Computed values

Within DFT-r2SCAN, a random alloy of Nb0.75Mn0.25B2 [P6/mmm] is found to have a mean nearest-neighbour Nb–B distance of 2.44 Å and a mean nearest-neighbour Mn–B distance of 2.42 Å.